First-principles data

compound & case & functional & remark & result \\
\hline
Co substituting for Al at the Σ7 (321)[-111] symmetric tilt grain boundary in CsCl-type NiAl & one solute atom per 0.92 nm² & PBEsol & not checked against measurements & Rice-Wang embrittlement energy per solute atom, signed negative for embrittlers and positive for cohesion enhancers, solute at its lowest-energy site on either fracture surface 0.36 eV \\
Ti at the coincidence interface of Cu(111) with two sheets of 2H-MoS2 & one solute atom per 1.04 nm², matched at 19:12 surface cells, rotated by 6.6°, MoS2 strained by -0.2% and -0.2% & RPBE+D4 & the same calculation in r2SCAN missed its lab check; an idealized interface, with no sites tried inside the MoS2 & Rice-Wang change in work of separation per solute atom, solute on the Cu fracture surface (negative if embrittling) 0.78 eV \\
Ni-doped Σ17(410)[001] symmetric tilt grain boundary in fcc Cu & one solute atom per 0.79 nm² & RPBE & only its sign in r2SCAN was checked against measurements & Rice-Wang embrittlement energy per solute atom, signed negative for embrittlers and positive for cohesion enhancers, solute at its lowest-energy site on either fracture surface -0.01 eV \\
Hf segregant at the O-terminated Cu(111)/SiO$_2$(0001) coincidence interface (SiO$_2$ as α-quartz) & one solute atom per 0.66 nm², matched at 4:1 surface cells, rotated by 0°, SiO2 strained by 2.8% and 2.8% & PBEsol & the same calculation in r2SCAN missed its lab check; an idealized interface, with no sites tried inside the SiO2; may depend strongly on the coverage; the conductor would break within itself first; the bare oxygen-rich face may have a lower form & Rice-Wang change in work of separation per solute atom, solute on the Cu fracture surface (negative if embrittling) 3.50 eV \\